Formula & Symmetry & System & Functional & Film thickness t between the outermost non-hydrogen atom centers [Å] & Smallest separation between two non-hydrogen atoms [Å] \\
\hline
(010)-oriented SiGe surface & #15 & 11.8 Å film, hydrogen-capped & GGA-PBEsol & 9.793 & 2.346 \\